With rev-vdW-DF2, we obtain for La₅C in R-3m a volume of 33 Å³ per atom.